Task: estimate the PBEsol result for a neutral H interstitial in In3AlP3Sb in Cm (32-atom cell, from the pure elements) (remark: doubtful).
Answer: formation enthalpy 1.15 eV

Task: estimate the r²SCAN result for BeHgGeSe$_{4}$ in #82.
Answer: unit-cell edge length a 5.720 Å and cell parameter along the c axis 10.40 Å

Q: What does r²SCAN+rVV10 give for Co$_{3}$RhTe$_{4}$Br$_{4}$ in #160?
A: The elastic stiffness coefficient c$_{44}$ is 8.00 GPa, the mixing energy relative to CoTeBr and RhTeBr in the R3m structure is 5.732 meV/atom and the Poisson's ratio (Hill) is 0.270.

Task: estimate the N12 result for substitutional S on the Cl site (site 2 of 4) in AgCl in #160 (1 out of 16) (remark: doubtful: it includes the strain energy of another functional's geometry).
Answer: substitution energy 1.88 eV

Q: What does OFR2 give for neutral Li in an interstitial position in K$_{3}$CrO$_{8}$ in #121 (24 atoms/cell)?
A: The total spin magnetic moment of the cell is 3 μ_B and the largest local magnetic moment (spin contribution) is 1.932 μ_B.

Q: What does HSE06 give for a (10$\bar{1}$0)-oriented film of Y$_{3}$Pt$_{2}$AuZn$_{3}$ (~13 Å thick)?
A: The work function φ is 3.35 eV.

Task: estimate the HISS result for Sn$_{3}$Ge$_{4}$C(11$\bar{2}$0) surface in #156 (film 6.1 angstroms in thickness).
Answer: calculated band gap 0.00 eV

Q: What does r²SCAN give for a neutral Mo monovacancy (next to 8 Mo) in Mo$_{8}$Ru in #139 (27 atoms/cell)?
A: The density of states within about 0.4 eV of the Fermi energy is 0.757 states/eV per atom.

Q: What does PBEsol give for Cd2Hg2MgZn5Se10 in Pm?
A: The E$_{f}$ is -0.58 eV per atom.

Task: estimate the r²SCAN result for B5N4P in I-4m2.
Answer: E$_{f}$ -0.84 eV per atom

Q: What does HSE06 give for a neutral In-on-As antisite defect (site 2 of 3) in ordered In$_{0.125}$Ga$_{0.875}$P$_{0.625}$As$_{0.375}$ in #8 (32 atoms/cell)?
A: The calculated largest E$_{g}$ near the Fermi energy is 0.223 eV and the calculated energy separation between the highest filled and lowest empty states is 0.000 eV.

Q: What does rMS-RPBEl give for Sc$_{3}$Sn in #221?
A: The cell volume per atom is 23.4 Å³/atom.

Q: What does HSE06 give for Te substituting for Al in AlN in F-43m (1 in 27) (remark: doubtful)?
A: The total spin magnetic moment of the cell is 0.250 μ_B and the largest local magnetic moment (spin contribution) is 0.083 μ_B.

Task: estimate the PBEsol result for Cs$_{2}$PtF$_{6}$ in #164.
Answer: calculated lowest direct band-gap energy E$_{dir}$ 2.676 eV

Task: estimate the r²SCAN result for Sc substituting for Nb in Hf2NbC3 in P-3m1 (1 in 4).
Answer: unit-cell edge length a 3.249 Å, cell parameter along the c axis 7.956 Å, average distance from the impurity site to the 6 nearest atoms 2.308 Å and ΔV/V (per-atom volumes) 0.741 %

Q: What does PET-OMat-S (machine-learned potential) give for ordered Cd$_{0.25}$Zn$_{0.75}$Se$_{0.625}$S$_{0.125}$Te$_{0.25}$ in #8?
A: The bulk elastic modulus is 49 GPa.